At the r2SCAN+rVV10 level, a surface O atom (bonded to H and Si, and to Hf of the adsorbate; level with the adsorbate-free surface's top heavy atom) beside the adsorbed product of the step O-HfCl3* + Me2NNH2 → O-HfCl2(NHNMe2)* + HCl (earlier: HfCl4 binds at O-H and loses Cl as HCl) on SiO₂(101) (α-cristobalite, single SiOH: 4.9 nm⁻²) (θ = 0.61 nm⁻²) (remark: the product may have lower forms) shows a bond length d(O-H) of 0.97 Å, a bond length d(O-Si) of 1.66 Å and an O(surface)-Hf(adsorbate) bond distance of 2.40 Å.

At the r2SCAN+rVV10 level, a surface O atom (bonded to H and 2 Al, and to Mg of the adsorbate; donating an H bond to O; 1.3 Å below the adsorbate-free surface's top heavy atom) beside adsorbed MgCp2 (with a ligand detached from its metal) on amorphous Al2O3 with 7.2 OH per nm² (coverage 0.90 per nm²) (remark: one small patch, and a learned potential made the glass; the surface is metastable, as it has a lower form; partly dissociated, with a bond stretched by over 18%; a bond of the surface opens) shows a bond length d(O-H) of 0.99 Å, a minimum bond distance r_min(O–Al) of 1.88 Å, a largest bonded O–Al distance of 1.93 Å, an O(surface)-Mg(adsorbate) bond distance of 2.19 Å and a H···O hydrogen-bond length (as donor) of 1.83 Å.

According to r2SCAN+rVV10, an O atom (in C2H8NOTi; bonded to H and Ti) of the adsorbed product of the step (O)2Ti(NMe2)2* + H2O → (O)2Ti(NMe2)(OH)* + HNMe2 (earlier: Ti(NMe2)4 binds at O-H and loses NMe2 as HNMe2, then the grafted group loses NMe2 as HNMe2 to another O-H) on hydroxylated anatase TiO₂(001) slab with 4.7 terminally bound OH per nm² of surface (θ = 0.78 nm⁻²) (remark: the real surface's full reconstruction is left out; one NMe2 had taken a further hydrogen beforehand, which the equation doesn't show; the product may have lower forms) has a bond length d(O-H) of 0.96 Å, a bond length d(O-Ti) of 1.80 Å and a vertical position with respect to the top non-H surface atom prior to adsorption of 2.3 Å.